* TiIrRhGa [#119]: PET-OMAD-S (machine-learned potential) enthalpy of formation -0.85 eV atom⁻¹
* Si7C [#121], pressure: 2.5 GPa: vdW-DF2 calculated VBM–CBM gap 0.79 eV
* InGa3Se4Te2 [#8]: PBEsol volume 27.8 Å^3/atom
* indium(III) oxide [#194], pressure: 2 GPa: HSE06 calculated VBM–CBM gap 2.27 eV; vs experimental value: In2O3 (Ia-3) at ambient pressure: band gap = 2.7 eV
* HfTi2InC [P4/mmm]: HSE06 bulk modulus 160 GPa
* GaPS2TeSe [#1]: PBEsol directionally averaged hole effective mass (harmonic mean) 0.647 m0, modulus of rigidity (Hill average) 13.59 GPa, VRH Young's modulus 33.69 GPa, ν_VRH 0.240, longitudinal wave speed cL in a polycrystal 3.133 km/s
* zinc peroxide [#205], under biaxial strain of +3% in the (001) plane, other dimensions fixed: PBEsol (remark: without LO-TO splitting) maximum zone-center phonon frequency (no LO-TO splitting) 841 1/cm
* NiGaGe [#129]: MACE-MPA-0 (machine-learned potential) minimum optical phonon frequency ω_min at the Γ point (imaginary modes negative) 92.57 1/cm
* LaRu2GeP [#107]: PBEsol intrinsic resistivity at 300 K 24.5 μΩ cm
* NiGa2S4 [C2/m], -4.5% uniaxial strain along [010]: rVV10+SOC max. atomic spin moment ms 1.122 μ_B, largest magnitude of the atomic orbital moment μL 0.092 μ_B
* Pb2TeSe6 [#12]: rVV10 enthalpy of formation -0.14 eV atom⁻¹
* TiRuCoGa [#216]: SevenNet-0 (machine-learned potential) bulk modulus 203 GPa